Simulation summary

PBEsol predicts that monoclinic Al4Ir3 [C2/m] has an electronic density of states near the Fermi level (within about 0.2 eV) of 0.436 states/eV per atom.
rSCAN predicts that hexagonal ZrHfN2 [P-6m2] ((0001) in-plane biaxial strain of -3.6%) has an electronic density of states near the Fermi level (within about 0.2 eV) of 0.282 states/eV per atom.
vdW-DF-cx gives rhombohedral Ir4GeSi3 [R3] (with the lattice vectors of Co4GeSi3) (remark: doubtful) an electronic density of states near the Fermi level (within about 0.2 eV) of 0.071 states/eV per atom.
PBEsol predicts that trigonal NiCo4Fe [P3m1] ((0001) in-plane biaxial strain of +0.5%) has an electronic density of states near the Fermi level (within about 0.2 eV) of 0.919 states/eV per atom, an electron spin polarization in an energy window around E_F of -55.01 %, a max. atomic spin moment m_s of 2.294 μB, a strain energy of 0.602 meV per atom and a mean in-plane stress (negative in compression) of 2.393 GPa.
PBE predicts that rhombohedral BiAuAsCl [R3m] has an electronic density of states near the Fermi level (within about 0.2 eV) of 0.660 states/eV per atom and an avg. Fermi velocity v_F of 4.588 10⁵ m/s.
PBEsol predicts that rhombohedral Ga2ZnRuSc4 [R-3m] (uniaxial strain ∥ [0001]: -2.25%, transverse dimensions constant) has an electronic density of states near the Fermi level (within about 0.2 eV) of 0.476 states/eV per atom, a strain energy of 6.663 meV per atom and a uniaxial stress (+ tensile, − compressive) of -5.367 GPa.
RPBE gives delta-NbN an electronic density of states near the Fermi level (within about 0.2 eV) of 0.450 states/eV per atom and an avg. Fermi velocity v_F of 8.698 10⁵ m/s.
LDA gives In2O [Pn-3m] an electronic density of states near the Fermi level (within about 0.2 eV) of 0.525 states/eV per atom.
PBE predicts that an ultrathin sheet of BiFe2Cl has an electronic density of states near the Fermi level (within about 0.2 eV) of 0.464 states/eV per atom, an electron spin polarization in an energy window around E_F of 15.29 % and a max. atomic spin moment m_s of 2.513 μB.
PBE gives orthorhombic Ag7Pd [Pmm2] an electronic density of states near the Fermi level (within about 0.2 eV) of 0.290 states/eV per atom.
vdW-DF-cx gives tetragonal VSnGe2 [P-4m2] (with the lattice vectors of SnSiGe2) an electronic density of states near the Fermi level (within about 0.2 eV) of 0.728 states/eV per atom, an avg. Fermi velocity v_F of 2.218 10⁵ m/s, an electron spin polarization in an energy window around E_F of 80.97 % and a max. atomic spin moment m_s of 1.161 μB.
PBEsol gives rhombohedral NiCoW4 [R-3m] an electronic density of states near the Fermi level (within about 0.2 eV) of 1.088 states/eV per atom, an electron spin polarization in an energy window around E_F of -4.11 % and a max. atomic spin moment m_s of 0.645 μB.